First-principles data

When the gas-phase reaction Ag(iPr-amd) + H2O → Ag(OH) + HiPr-amd (iPr-amd: N,N'-diisopropylacetamidinato) is calculated with transition-state theory on PBE0-D3(BJ) (remark: not checked against measurements; the saddle lies below the separated products; the reactants first form a complex; the barrier from the reactants' complex may be much higher), the common logarithm of the pseudo-unimolecular rate constant in s⁻¹ at 200 °C with the co-reactant at 100 Pa is 2.3.